Simulation summary

A neutral molybdenum monovacancy in MoP (#187) (Mo-rich regime) was studied in DFT-r2SCAN, where its unrelaxed formation energy equals 2.62 eV and its change of net moment equals 0.0 μB. Within DFT-HSE06, MnPSe₃(101̄1) surface (#148) (P termination above Se, from the bulk band edges) is found to have an electron affinity of 3.90 eV.